First-principles data

According to r²SCAN, an Ir atom added to borophosphosilicate glass (3 B : 2 P : 14 Si) (charge +3, mean over cells' lowest sites) (remark: this method missed its lab check; the glass is a bond-switching model) has a d_min(Ir–X), X = any neighbouring atom of 1.98 Å.